First-principles data

rev-vdW-DF2 run on AlHF2 adsorbed on Al-terminated RuAl(100) (remark: this method missed its lab check on binding energies) finished: harmonic free energy of adsorption at 10 Pa and 200 °C = -1.08 eV, harmonic free energy of adsorption at 10 Pa and 300 °C = -0.81 eV, harmonic free energy of adsorption at 10 Pa and 400 °C = -0.54 eV
r2SCAN meta-GGA run on amorphous phase of InGaZnO₄ (3 K/ps quench), O atom (bonded to 1 In, 1 Ga and 1 Zn; 3.97 Å from the defect) at interstitial H (charge +1; as a hydroxyl; nearest metals Zn at 2.3 Å, Ga at 2.4 Å, Zn at 2.4 Å, In at 2.6 Å and Zn at 2.7 Å) (remark: not checked against measurements; a learned potential made the glass; without the cell's charged background, about 0.2 eV higher per unit of positive charge; with the core hole its sign may differ) finished: initial-state O 1s core-level binding energy shift relative to the O average in the defect-free film = 0.10 eV, O 1s BE shift (initial state only, same atom, defective minus pristine) = 0.35 eV
r2SCAN+rVV10 run on free-standing (1̄01) slab of monoclinic (P21/c) Hf₀.₅Zr₀.₅O₂ with 8 cation layers, Hf and Zr in alternate planes, with 1 × (3 O replaced by 2 N) on each face per 35 Å² cell (remark: not checked against measurements) finished: eff. coordination no., cation layer 1 from the surface, avg. of both faces = 4.9, eff. coordination no., cation layer 2 from the surface, avg. of both faces = 6.3, eff. coordination no., cation layer 3 from the surface, avg. of both faces = 6.8, eff. coordination no., cation layer 4 from the surface, avg. of both faces = 6.8
RPBE//rev-vdW-DF2 run on conversion of the ring species cyclo[CH(SiCl)CHCHCHCH]* to cyclo[CH(Si)CHCHCHCH]* with release of Cl* onto Ni/Si-terminated NiSi(111) (remark: not checked against measurements) finished: reaction energy with each species adsorbed separately = -0.68 eV